First-principles data

r2SCAN predicts that diffusion of the S$_{\mathrm{O}}$-V$_{\mathrm{O}}$ complex in corundum (aluminum(III) oxide) (path: the lowest for long-range travel, charge +2) (remark: a rival form or path lies close; not checked against measurements) has a migration barrier at a hydrostatic volume change of -1.5% of 2.441 eV, a migration barrier at a hydrostatic volume change of +1.5% of 2.242 eV, a migration barrier at -2% biaxial strain in the (001) plane of 2.755 eV, a migration barrier at +2% biaxial strain in the (001) plane of 1.960 eV, a migration barrier at -1% strain under uniaxial stress along [100] in the most favourable orientation of 2.414 eV and a migration barrier at +1% strain under uniaxial stress along [100] in the most favourable orientation of 2.271 eV.
r2SCAN on r2SCAN+rVV10 geometries predicts that a Si atom (bonded to O and 3 C) of intact adsorbed SiMe3(OMe) on adsorbate-free W(110) (coverage 0.88 per nm²) (remark: the hole is probably overscreened in this small cell) has a Bader charge of Si (with the core hole, counting its charge) of 2.15 e and an adsorbate's gain of Bader electrons with the core hole (which overstates the charge transfer) of 0.38.
harmonic transition-state theory on optB88-vdW//rev-vdW-DF2 gives the reaction W((CH3)3CN)2(CH3NCH2)(N(CH3)2)* → W((CH3)3CN)2(N(CH3)2)* + CH3NCH2* on Si-terminated tetragonal WSi2(112) (remark: the same calculation in rev-vdW-DF2 missed its lab check on barriers; the barrier may be too low, as DFT didn't follow the whole path) a log10 of the forward rate constant in s⁻¹ (200 °C) of 9.3, a log10 of the forward rate constant in s⁻¹ (300 °C) of 10.0 and a log10 of the forward rate constant in s⁻¹ (400 °C) of 10.5.
HSE06-D3(BJ)//r2SCAN+rVV10 gives tris(acetylacetonato)ruthenium adsorbed on AlN(0001), with NH2 on three in four of the top Al atoms and NH3 on the rest (1.00 nm² cell) (remark: not checked against measurements; crowded by its periodic images; the polar slab has an unscreened field) a molecular adsorption energy (negative if bound) of -0.93 eV.